## rhombohedral Pd2AlSn4 in R-3m, rhombohedral
DFT-r2SCAN results
states at the Fermi level: 0.36 per eV per atom

## monoclinic Ba3Au4In7 in C2/m, monoclinic
DFT-r2SCAN results
nearest neighbours (Au–In): 2.81 Å
nearest neighbours (Ba–Au): 3.36 Å

## YPt4Zn2Al in R-3m
DFT-r2SCAN results
states at the Fermi level per eV per atom of its element (Y 4d): 0.59
states at the Fermi level per eV per atom of its element (Pt 5d): 0.22
states at the Fermi level per eV per atom of its element (Zn 3d): 0.014
states at the Fermi level per eV per atom of its element (Al 3p): 0.27

## orthorhombic Ca2Pt2Cu in Immm, orthorhombic
DFT-r2SCAN results
states at the Fermi level per eV per atom of its element (Ca 3d): 0.19
states at the Fermi level per eV per atom of its element (Pt 5d): 0.19
states at the Fermi level per eV per atom of its element (Cu 3d): 0.13